{"formula": "B1 lithium hydride", "case": "substitutional Ni impurity at the Li site (Ni_Li), Ni doping level: 6.25%", "xc": "DFT (PBE)", "calculated E_LUMO − E_HOMO [eV]": 0.000}
{"formula": "Ga₂SeTe", "sg": "P3m1, #156", "xc": "PBE+D4", "mh* (harmonic average over directions) [m_e]": 0.113}
{"formula": "TaNb2CN2", "sg": "Immm", "case": "(010) surface, 8.8 Å film", "xc": "r2SCAN+rVV10", "calculated band gap [eV]": 0.0}
{"formula": "AgCa₂Si", "sg": "Amm2, #38", "case": "(010)-oriented surface, thickness t = 5.9 Å", "xc": "DFT-LDA", "work function [eV]": 3.1}
{"formula": "MgO₂Zn", "sg": "P3m1, #156", "case": "substitutional Br impurity at the O site (Br_O) (site 6 of 6), site fraction 1/18", "xc": "PW91", "remark": "doubtful: it includes the strain energy of another functional's geometry", "substitution energy E_sub [eV]": 3.2}
{"formula": "marcasite-type nickel diantimonide", "case": "substitutional Pb impurity at the Sb site (Pb_Sb), site fraction 1/16", "xc": "DFT (PBE)", "substitution energy E_sub [eV]": 0.4}
{"formula": "AuNiSn₂", "sg": "P3̄m1, #164", "case": "(112̄0)-oriented surface, thickness t = 8.4 Å", "xc": "DFT (r2SCAN)", "calculated band gap [eV]": 0.0}
{"formula": "AlGaIn₂N₄", "sg": "P2₁, #4", "case": "neutral native Al interstitial (Alᵢ), supercell size: 32 atoms, reference: pure elements", "xc": "DFT (PBEsol)", "E_f [eV]": 4.2}
{"formula": "hexagonal sodium bismuthide", "sg": "P6₃/mmc, #194", "case": "(0001)-oriented surface, thickness t = 19.2 Å", "xc": "MACE-MPA-0 (machine-learned potential)", "γ_surf [J/m²]": 0.2}
{"formula": "AsB₂Cs₂O₁₆P₃Zn₂", "sg": "P1, #1", "xc": "MACE-MPA-0 (machine-learned potential)", "atomic volume [Å^3/atom]": 16}
{"formula": "TaCr4NbC6", "sg": "Pmmm", "xc": "DFT-LDA", "remark": "doubtful", "magnetic moment per atom [μB per atom]": 0.4}
{"formula": "HfTiO₄ (hafnium titanate)", "sg": "P4̄2₁m, #113", "case": "(100)-oriented surface, thickness t = 9.4 Å", "xc": "DFT (PBE)", "calculated Eg (direct) [eV]": 2.940}
{"formula": "AlGaO₆Sc₂", "sg": "R3, #146", "case": "substitutional Sn impurity at the Ga site (Sn_Ga), site fraction 1/4", "xc": "r2SCAN+D3(BJ)-ATM", "remark": "doubtful: it includes the strain energy of another functional's geometry", "substitution energy E_sub [eV]": 3.0}
{"formula": "germanium-I", "xc": "DFT-LDA", "remark": "doubtful", "maximum zone-centre phonon frequency ω_max of the modelled cell [1/cm]": 267.7}
{"formula": "InP₄Y₃", "sg": "Pm3̄m, #221", "case": "neutral Y-on-In antisite (Y_In), 32-atom host supercell", "xc": "optB88-vdW", "density of states within about 0.4 eV of the Fermi energy [states/eV per atom]": 0.169}
{"formula": "MgFe₂O₄ (magnesium ferrite)", "sg": "I4₁/amd, #141", "case": "neutral Fe-on-Mg antisite (Fe_Mg), 28-atom host supercell", "xc": "DFT (PBEsol)", "mean radial displacement of the defect's first coordination shell (positive outward) [angstrom]": -0.082, "maximum displacement of a host atom from its unrelaxed position [angstrom]": 0.114}